DFT results

| formula | symmetry | case | theory | remark | result |
|---|---|---|---|---|---|
| AlIn2ScN4 | #82 | (100) slab, 12.0 Å film | MS0 | - | EA 4.9 eV |
| Co3Fe2 | - | (0001)-oriented slab, about 10 Å thick ({111} on the underlying cubic axes), with Mn for the outermost Fe | r2SCAN | - | magnetic moment 2.5 μ_B/atom |
| Pd2PtHf | #123 | substitutional Cu on the Pd site, 25% Cu | PBEsol | - | density of states within about 0.4 eV of the Fermi energy 0.711 states/eV per atom |
| Sn3TeSe3 | #11 | - | MACE-MPA-0 (machine-learned potential) | without LO-TO splitting | ω_max(Γ) 170 cm⁻¹ |
| ZnBeGe2As4 | #121 | (100) slab, 13.8 Å film | HISS | - | EA 4.5 eV |
| MgCa3Sr | #221 | - | r2SCAN+rVV10 | - | density of states within about 0.4 eV of the Fermi energy 0.997 states/eV per atom |
| Y2RuNi3Ga4 | P-4m2 | Sn substituting for Ga (site 2 of 3), 1 in 16 | SG4 | doubtful: it includes the strain energy of another functional's geometry | substitution energy E_sub 0.2 eV |
| AuInAs2 | #12 | (010) slab, 5.5 Å film | MACE-MPA-0 (machine-learned potential) | - | surface energy γ 0.5 J m⁻² |
| Ga4SiO8 | #12 | (001) slab, 22.6 Å film | HISS | - | EA 4.5 eV |
| rock-salt HfC | Fm-3m | Ru substituting for Hf, 1 in 16 | HSE06 | - | density of states within about 0.4 eV of the Fermi energy 0.244 states/eV per atom |
| CuRu4Ta3 | #47 | neutral vacancy on the Cu sublattice, 32-atom cell, from the pure elements | PET-OMAD-S (machine-learned potential) | - | E_form 1.5 eV |
| Bi8Se5STe6 | #6 | - | rev-vdW-DF2 | - | heat of formation -0.3 eV atom⁻¹ |
| MoTaS4 | #51 | 2D slab, 1 layer | vdW-DF-cx | - | computed VBM–CBM gap 0.0 eV |
| LiRbSe | #129 | (100) slab, 16.0 Å film | vdW-DF-C09 | - | valence band maximum below the vacuum level 3.8 eV |
| Y2AuIn8 | Cmmm | La substituting for Y, 1 in 6 | PBEsol | - | density of states within about 0.4 eV of the Fermi energy 0.422 states/eV per atom |
| CoTaSi | #62 | substitutional Nb on the Ta site, 1 in 8 | PBEsol | - | density of states within about 0.4 eV of the Fermi energy 0.468 states/eV per atom |